First-principles data

At the WC level, Ca2Au2MgZn3Ga2 (space group C2) (remark: doubtful: it includes the strain energy of another functional's geometry) shows a formation energy of -0.5 eV/atom.